DFT results

Task: estimate the r²SCAN+U result for trigonal Br6CaCeTl (#163).
Answer: magnetization 0.034 T

Task: estimate the DFT (r2SCAN) result for tetragonal IrNi4Pt4 (#139).
Answer: magnetization 0.61 T and spin polarization at the Fermi level -57 %

Task: estimate the r²SCAN+U+rVV10 result for trigonal AgCl6MoRb (#149).
Answer: magnetization 0.086 T

Q: What does DFT (r2SCAN) give for monoclinic EuHO2 (#11)?
A: The magnetization is 1.48 T.

Task: estimate the DFT (r2SCAN) result for rhombohedral Co3PdSb12 (#148).
Answer: magnetization 0.025 T and spin polarization at the Fermi level 43 %

Task: estimate the DFT (r2SCAN) result for cubic CaMgNi4 (#216).
Answer: magnetization 0.19 T and spin polarization at the Fermi level -46 %

Task: estimate the DFT (r2SCAN) result for cubic CeSn3 (#221).
Answer: magnetization 0.11 T and spin polarization at the Fermi level 10 %

Q: What does r²SCAN+rVV10 give for Au2Cl13 (P-1)?
A: The magnetization is 0.030 T and the spin polarization at the Fermi level is -75 %.

Q: What does DFT (r2SCAN) give for Na2CeYS4 (P2/m)?
A: The magnetization is 0.061 T.

Task: estimate the DFT (r2SCAN) result for rhombohedral Mn3Si2V3 (#155).
Answer: magnetization 0.31 T and spin polarization at the Fermi level 26 %

Q: What does r²SCAN+U give for MgNi2O4 (Pnma)?
A: The magnetization is 0.37 T and the spin polarization at the Fermi level is 100 %.

Task: estimate the DFT (r2SCAN) result for tetragonal MnPt6Ti (#123).
Answer: magnetization 0.48 T and spin polarization at the Fermi level 8 %